Calculated properties

USSe in Pnma by PBEsol -> density of states within about 0.4 eV of the Fermi energy 1.925 states/eV per atom, spin polarisation of the electronic states near the Fermi level 91.85 %, largest atomic spin magnetic moment 1.791 μB
Ti2CN in P3m1 by PBEsol -> E_form -1.22 eV/atom
Co4Ni in Immm, biaxial ε∥ = +2%, (100) plane by EAM (force field) -> strain-induced change in total energy 10.97 meV/atom, half-trace of the in-plane stress tensor (compression negative) 7.704 GPa
Cs2NaNF6 in Fm-3m, 3 GPa by rev-vdW-DF2 -> directionally averaged hole effective mass (harmonic mean) 6.460 m_0